When the (0001) surface of AlGePo (space group R-3m) is calculated with HSE06, as a correction to r2SCAN+rVV10, the ionisation energy by HSE06 is 4.31 eV and the electron affinity by HSE06 is 3.71 eV.

When the (010) surface plane of monoclinic Sr$_2$Zn$_2$As$_3$ (space group C2/m) is calculated with HSE06, as a correction to r2SCAN+rVV10, the ionisation energy by HSE06 is 3.56 eV and the electron affinity by HSE06 is 2.88 eV.

When the (110) surface plane of zinc-blende BeTe (atoms: as cut, against: water) is calculated with HSE06, as a correction to r2SCAN+rVV10, the ionisation energy by HSE06 is 5.15 eV and the electron affinity by HSE06 is 2.62 eV.

We ran HSE06, as a correction to r2SCAN+rVV10 on the (101) surface plane of orthorhombic BaPbO$_3$ (space group Imma) (remark: from the mean of two faces 1.6 eV apart; about 1.6 eV more on a face of like energy) and found that its ionisation energy by HSE06 is 5.31 eV and its electron affinity by HSE06 is 4.78 eV.

When the (101) surface plane of triclinic Cs$_2$GeO$_2$Se (space group P-1) is calculated with HSE06, as a correction to r2SCAN+rVV10 (remark: about 1.7 eV less on a face of like energy), the ionisation energy by HSE06 is 5.30 eV and the electron affinity by HSE06 is 1.51 eV.

When the (010) surface plane of monoclinic Bi$_2$O$_3$ is calculated with HSE06, as a correction to r2SCAN+rVV10, the ionisation energy by HSE06 is 5.52 eV and the electron affinity by HSE06 at the most stable face is 2.20 eV.

When the (100) surface plane of orthorhombic CdGeN$_2$ (space group Pna2$_1$) is calculated with HSE06, as a correction to r2SCAN+rVV10, the ionisation energy by HSE06 is 6.40 eV and the electron affinity by HSE06 is 4.09 eV.

When the (100) surface of MnSeO4 (space group Pnma) is calculated with HSE06, as a correction to r2SCAN+U+rVV10 (remark: about 0.9 eV more on a face of like energy; a learned potential puts a cut that couldn't be used 0.15 J/m² lower), the ionisation energy by HSE06 is 7.16 eV and the electron affinity by HSE06 at the most stable face is 3.53 eV.

When the (111) surface of double perovskite Ba2NiMoO6 (space group Fm-3m) is calculated with HSE06, as a correction to r2SCAN+U+rVV10 (remark: about 1.4 eV more on a face of like energy), the ionisation energy by HSE06 is 5.47 eV and the electron affinity by HSE06 at the most stable face is 1.83 eV.

When the (010) surface of MgHg2S3 (space group Imm2) is calculated with HSE06, as a correction to r2SCAN+rVV10, the ionisation energy by HSE06 is 6.70 eV and the electron affinity by HSE06 at the most stable face is 5.16 eV.

We ran HSE06, as a correction to r2SCAN+rVV10 on the (010) surface plane of wolframite-type ScTaO$_4$ and found that its ionisation energy by HSE06 is 8.16 eV and its electron affinity by HSE06 is 2.30 eV.

When the (110) surface plane of tetragonal CuBe$_2$GaS$_4$ (space group I-42m) is calculated with HSE06, as a correction to r2SCAN+rVV10 (remark: from the mean of two faces 0.3 eV apart), the ionisation energy by HSE06 is 6.32 eV and the electron affinity by HSE06 at the most stable face is 2.92 eV.

We ran HSE06, as a correction to r2SCAN+rVV10 on the (110) surface of Cd4TeSe2S (space group I-42m) and found that its ionisation energy by HSE06 is 6.15 eV and its electron affinity by HSE06 is 4.59 eV.

When the (010) surface plane of orthorhombic CdGaON (space group Pca2$_1$) is calculated with HSE06, as a correction to r2SCAN+rVV10, the ionisation energy by HSE06 is 5.51 eV and the electron affinity by HSE06 at the most stable face is 3.82 eV.

We ran HSE06, as a correction to r2SCAN+rVV10 on the (101) surface plane of tetragonal CaB$_2$C$_2$ (space group I4/mcm) and found that its ionisation energy by HSE06 is 4.60 eV and its electron affinity by HSE06 is 3.64 eV.

When the (010) surface of BaZnTe2O7 (space group Ama2) is calculated with HSE06, as a correction to r2SCAN+rVV10, the ionisation energy by HSE06 is 5.82 eV and the electron affinity by HSE06 at the most stable face is 2.03 eV.